the gas-phase fragmentation of PF2Cl⁺ to F⁺ and neutral PFCl was studied in ωB97M-V//ωB97X-D3(BJ) (remark: not checked against measurements), where its dissociation energy D_0 equals 12.09 eV. the gas-phase dissociation Sb(vinyl)⁻ → Sb⁻ + C2H3 was studied in ωB97M-V//ωB97X-D3(BJ) (remark: not checked against measurements), where its dissociation energy D_0 equals 2.62 eV. Within ωB97M-V//ωB97X-D3(BJ), the gas-phase dissociation AlH2(hmds)⁻ → AlH(hmds) + H⁻ (hmds: bis(trimethylsilyl)amido) (remark: not checked against measurements) is found to have a dissociation energy D_0 of 3.11 eV. Within ωB97M-V//ωB97X-D3(BJ), the gas-phase dissociation Ge(CH2tBu)Cl3⁺ → GeCl3⁺ + CH2tBu (remark: not checked against measurements; the ion is at best metastable) is found to have a dissociation energy D_0 of 1.91 eV. the gas-phase fragmentation of MnO2Cl⁺ to O⁺ and neutral MnOCl was studied in ωB97M-V//ωB97X-D3(BJ) (remark: not checked against measurements; unsure, as CCSD(T) disagrees; the double hybrid and the other functionals disagree; spin-contaminated), where its dissociation energy D_0 equals 5.71 eV. Within ωB97M-V//ωB97X-D3(BJ), the gas-phase dissociation Se(NMe2)(OH)⁻ → Se(NMe2)⁻ + OH (remark: not checked against measurements) is found to have a dissociation energy D_0 of 1.38 eV. the gas-phase dissociation TiCpCl⁻ → TiCp⁻ + Cl was studied in ωB97M-V//ωB97X-D3(BJ) (remark: not checked against measurements; a ground state's spin is unsure), where its dissociation energy D_0 equals 5.47 eV. Within ωB97M-V//ωB97X-D3(BJ), the gas-phase dissociation AlMe2(OCH2CF3)⁺ (rearranged) → AlMe2 + OCH2CF3⁺ (rearranged) (remark: not checked against measurements) is found to have a dissociation energy D_0 of 4.17 eV. the gas-phase fragmentation of OsOF⁺ to O⁺ and neutral OsF was studied in ωB97M-V//ωB97X-D3(BJ) (remark: not checked against measurements; includes a large, rough spin-orbit shift; a ground state's spin is unsure; spin-contaminated), where its dissociation energy D_0 equals 10.06 eV. Within ωB97M-V//ωB97X-D3(BJ), I atom loss from gas-phase SiFClI⁻ to give SiFCl⁻ (remark: not checked against measurements) is found to have a dissociation energy D_0 of 3.50 eV. the gas-phase reaction CH2FCH2F⁻ (weakly bound complex) → CH2FCH2 + F⁻ (parent molecule: 1,2-difluoroethane) was studied in ωB97M-V//ωB97X-D3(BJ) (remark: not checked against measurements; the ion is at best metastable; a dipole-bound anion wouldn't show in this basis), where its dissociation energy D_0 equals 0.72 eV. Within ωB97M-V//ωB97X-D3(BJ), the gas-phase dissociation BEt⁺ (rearranged) → B + C2H5⁺ (remark: not checked against measurements) is found to have a dissociation energy D_0 of 3.32 eV. the gas-phase dissociation Ti(MeCp)F3⁺ → Ti(MeCp)F2 + F⁺ was studied in ωB97M-V//ωB97X-D3(BJ) (remark: not checked against measurements), where its dissociation energy D_0 equals 13.63 eV. Within ωB97M-V//ωB97X-D3(BJ), the gas-phase dissociation GaMe(Me-amd)⁻ → Ga(Me-amd) + CH3⁻ (Me-amd: N,N'-dimethylacetamidinato) (remark: not checked against measurements) is found to have a dissociation energy D_0 of 2.03 eV. Within ωB97M-V//ωB97X-D3(BJ), the gas-phase dissociation C2F3I⁻ → C2F3⁻ + I (parent molecule: trifluoroiodoethylene) (remark: not checked against measurements) is found to have a dissociation energy D_0 of 1.42 eV. Within ωB97M-V//ωB97X-D3(BJ), the gas-phase dissociation Ta(NEt)I3⁻ → TaI3 + NEt⁻ (remark: not checked against measurements; a ground state's spin is unsure) is found to have a dissociation energy D_0 of 7.78 eV.